HSE03 predicts that intermetallic Ti4Co7Ni (P2/m, monoclinic) (pressurized to 10 GPa) has a mean density of states in a window of roughly ±0.4 eV centred on EF of 0.937 states/eV per atom.